Crystal	Space group	Method	Remark	Result
Ca6Pd5	Immm	r²SCAN-L	-	μ0M 0.00 T; magnitude of the spin polarization at the Fermi level 0.00 %
Sr2FeAlO6	Fm-3m	r²SCAN	-	μ0M 0.00 T; energy by which FM order is favored over the best competing order -32 meV per magnetic atom
Ba12Sm4Co5Al3O30	P1	r²SCAN	4f moments left out; the magnetic order is undecided	μ0M 0.11 T; energy by which FM order is favored over the best competing order -3 meV per magnetic atom
FeAl	P4/mmm	r²SCAN	-	μ0M 0.00 T; magnitude of the spin polarization at the Fermi level 0.00 %; energy by which FM order is favored over the best competing order -180 meV per magnetic atom
DyVO3	Pnma	r²SCAN+U	4f moments left out	μ0M 0.00 T; energy by which FM order is favored over the best competing order -27 meV per magnetic atom
Cs3Cu4Mn(SO4)8	P1	r²SCAN+U	-	μ0M 0.20 T
GdVO4	I41/amd	r²SCAN+U	-	μ0M 0.00 T; energy by which FM order is favored over the best competing order -1 meV per magnetic atom
orthorhombic Co2Si	-	r²SCAN	-	μ0M 0.57 T; magnitude of the spin polarization at the Fermi level 29 %; energy by which FM order is favored over the best competing order 16 meV per magnetic atom
Mn2GeI6	P-31m	r²SCAN+U+rVV10	-	μ0M 0.00 T; energy by which FM order is favored over the best competing order -1 meV per magnetic atom
Y8MnNi8Bi7	F-43m	r²SCAN	-	μ0M 0.00 T